DFT results

DFT-PBEsol run on MnPt3Cu (001) (space group Cmcm, no. 63), 7.7 Å thick film (remark: not the ground state) finished: magnetic moment per atom = 0.85 Bohr magnetons per atom
DFT-PBEsol run on IrCo6Ni5 (001) (space group Immm, no. 71), 5.2 Å thick film finished: average DOS within approximately ±0.2 eV of the Fermi level = 1.723 states/eV per atom, spin polarisation in the vicinity of the Fermi level = -61.36 %, largest atomic spin magnetic moment = 1.897 μB
DFT (r2SCAN) run on W2Mo3S9Se, free-standing 2D crystal finished: theoretical max. energy gap near E_F = 1.721 eV, theoretical energy of the lowest unoccupied state relative to the highest occupied state = 1.721 eV
DFT (r2SCAN) run on Ba2SrSb2 (space group P-3m1, no. 164) finished: lattice constant a = 5.800 angstrom, lattice parameter c = 7.396 angstrom, ρ = 4.669 g/cm³, average nearest-neighbor distance = 3.476 angstrom, smallest interatomic separation = 3.426 angstrom
hybrid DFT (HSE06) run on Rh2NiGa3 (101) (space group P4/mmm, no. 123), 11.3 Å thick film finished: WF = 3.93 eV
r²SCAN+D3(BJ) run on D022 VPt3 (space group I4/mmm), As substituting for Pt (site 2 of 2), 1 in 24 finished: average DOS within approximately ±0.4 eV of the Fermi level = 0.756 states/eV per atom, spin polarisation in the vicinity of the Fermi level = 41.58 %, largest atomic spin magnetic moment = 1.520 μB
TASK run on Ga2AlSb3 (100) (space group Cmc21, no. 36), 6.5 Å thick film finished: ionization potential (IP) = 5.23 eV
DFT (r2SCAN) run on In3Ga3Al2P8 (space group P-4) finished: lattice constant a = 5.632 angstrom, lattice parameter c = 11.21 angstrom
DFT (LDA) run on TlIn5S6 (space group P21/m, no. 11) finished: theoretical max. energy gap near E_F = 0.852 eV, theoretical energy of the lowest unoccupied state relative to the highest occupied state = 0.852 eV
PET-OMAD-S (machine-learned potential) run on Hg6TeSSe4 (space group Cm, no. 8) finished: heat of formation = -0.18 eV atom⁻¹
BLYP run on Ruddlesden-Popper Ba2ZrO4 (space group I4/mmm), Lu substituting for Ba, 1 in 10 (remark: doubtful) finished: cell spin magnetic moment = 0.006 μB, largest atomic spin magnetic moment = 0.001 μB
DFT (r2SCAN) run on W3Se2Te4 (space group P3m1, no. 156), arsenic-on-selenium substitution (As_Se) (site 2 of 2), 1 out of 8 (remark: doubtful: the moment doesn't fit the electron count, so bands are partly filled on this k-mesh) finished: cell spin magnetic moment = 0.682 μB, largest atomic spin magnetic moment = 0.077 μB
DFT (LDA) run on Ag4Al5 (100) (space group I4/mmm, no. 139), 17.1 Å thick film (remark: doubtful) finished: average DOS within approximately ±0.2 eV of the Fermi level = 0.357 states/eV per atom
hybrid DFT (HSE06) run on LiMn3S4F2 (space group P-3m1, no. 164), germanium-on-manganese substitution (Ge_Mn) (next to 3 F and 3 S), 1 out of 9 (remark: doubtful: it includes the strain energy of another functional's geometry) finished: substitution energy = 2.00 eV
hybrid DFT (HSE06) run on GaAl2P2Sb (space group Cm), neutral P-on-Sb antisite, 54-atom cell finished: theoretical max. energy gap near E_F = 1.632 eV, theoretical energy of the lowest unoccupied state relative to the highest occupied state = 1.632 eV
r²SCAN+SOC run on Ti5Ru6Al (space group Immm, no. 71), neutral interstitial hydrogen atom (H_i), 24-atom simulation cell, with respect to the elemental phases (remark: doubtful: it includes the strain energy of another functional's geometry) finished: E_form = 0.19 eV